DFT results

| Compound | Case | Method | Length of the shortest bond between Fe and a carboxyl O of the ligand [angstrom] | Longest Fe–O(carboxyl) bond length [angstrom] | Length of the bond between Fe and the amine N of the ligand [angstrom] | Bond distance between iron and the hydroxyl oxygen [angstrom] |
|---|---|---|---|---|---|---|
| [Fe(C₁₀H₁₂N₂O₈)(OH)]²⁻(aq) | distorted pentagonal bipyramidal, sextet, ligand bound by 2 amine N and 4 carboxyl O; ligand, in any protonation state: ethylenediaminetetraacetate | B3LYP-D4/C-PCM with no outer waters | 2.009 | 2.223 | 2.441 | 1.952 |